Calculated properties

Ag5Mg4Ta (space group P4/mmm) was studied in DFT (r2SCAN) (remark: doubtful: two programs disagree under PBEsol), where its refractive index at 193 nm equals 0.983.

Within MS-PBEl, Ga3In3PSb5 (space group Pmm2) (remark: doubtful) is found to have a refractive index at 193 nm of 0.591.

Within DFT (r2SCAN), AgIn2Pt3 (space group P4/mmm) is found to have a refractive index at 193 nm of 1.735 and an extinction coefficient at 193 nm of 1.981.

Within N12, NaCaP (space group F-43m) is found to have a refractive index at 193 nm of 1.039, an extinction coefficient at 193 nm of 1.393, a long-wavelength refractive index (mean over directions) of 2.455 and a birefringence (extraordinary less ordinary index) of 0.000.

Within DFT (r2SCAN), AuZn5 (space group Cmmm) (remark: doubtful: two programs disagree under PBEsol) is found to have a refractive index at 193 nm of 0.661.

simple hexagonal silicon (started as Cmcm) was studied in PBEsol+D3, where its refractive index at 193 nm equals 0.404 and its extinction coefficient at 193 nm equals 2.788. When Si (Fd-3m) is measured, the refractive index is 3.49 (average index).

In6PSb5 (space group Pmmm) was studied in v2-sregTM, where its refractive index at 193 nm equals 0.350.

Within DFT (r2SCAN), NiAu2 (space group I4/mmm) (remark: doubtful: two programs disagree under PBEsol) is found to have a refractive index at 193 nm of 1.488.

Ag3Sn (space group P63/mmc) was studied in DFT (r2SCAN) (remark: doubtful: two programs disagree under PBEsol), where its refractive index at 193 nm equals 0.985.

Cu3LiTe4Zr (space group P-43m) was studied in DFT (PBEsol), where its refractive index at 193 nm equals 2.077, its extinction coefficient at 193 nm equals 2.039, its long-wavelength refractive index (mean over directions) equals 2.960 and its birefringence (extraordinary less ordinary index) equals 0.000.

Ge5TaTi4 (space group P4/mmm) was studied in DFT (PBEsol) (remark: doubtful), where its refractive index at 193 nm equals 1.526.

GaHgIr2 (space group Pm-3m) was studied in DFT (PBEsol), where its refractive index at 193 nm equals 2.457.

Within DFT (PBEsol), O2S2Sr2Zr (space group I4/mmm) is found to have a refractive index at 193 nm of 2.361, an extinction coefficient at 193 nm of 1.844, a long-wavelength refractive index (mean over directions) of 2.370 and a birefringence (extraordinary less ordinary index) of 0.105.

Mg2Y3 (space group P4/mmm) (at 1.5 GPa) was studied in DFT (PBEsol) (remark: doubtful), where its refractive index at 193 nm equals 1.209.

RbKCdO2 (space group I4mm) was studied in DFT (PBEsol), where its refractive index at 193 nm equals 1.434, its extinction coefficient at 193 nm equals 0.565 and its long-wavelength refractive index (mean over directions) equals 1.809.

Within DFT (PBEsol), ordered In0.5Ga0.5Se (space group P4_2/m) is found to have a refractive index at 193 nm of 1.501, an extinction coefficient at 193 nm of 1.801 and a long-wavelength refractive index (mean over directions) of 2.705.

Within DFT (r2SCAN), Al3HfPd4 (space group R-3m) (remark: doubtful: two programs disagree under PBEsol) is found to have a refractive index at 193 nm of 1.782.

Within rev-vdW-DF2, TaNbS4 (space group P2/m) is found to have a refractive index at 193 nm of 2.116 and an extinction coefficient at 193 nm of 2.202.

AuCa2IO2 (space group R-3m) (+1.5% biaxial strain in the (10-10) plane) was studied in DFT (r2SCAN) (remark: doubtful: the k-mesh, or the interpolation on it, may be too coarse), where its refractive index at 193 nm equals 2.249 and its extinction coefficient at 193 nm equals 1.275.

AlF6In2 (space group C2/m) was studied in DFT (PBEsol), where its refractive index at 193 nm equals 1.405, its extinction coefficient at 193 nm equals 1.023 and its lowest optical phonon at the zone centre (negative if imaginary) equals 68.15 cm⁻¹.

Within LAK, Pt4Si3Sr2 (space group I-4m2) (-3% biaxial strain in the (100) plane) is found to have a refractive index at 193 nm of 1.542 and an extinction coefficient at 193 nm of 1.601.

GaMg4PbPt2 (space group P-6m2) was studied in DFT (r2SCAN) (remark: doubtful: two programs disagree under PBEsol), where its refractive index at 193 nm equals 1.359.

Within DFT (PBEsol), AuAgPdSn (space group Ama2) (remark: doubtful: two programs disagree under PBEsol) is found to have a refractive index at 193 nm of 1.385.

Within DFT (r2SCAN), TiAl3-type Pd3In (space group I4/mmm) (remark: doubtful: two programs disagree under PBEsol) is found to have a refractive index at 193 nm of 1.340.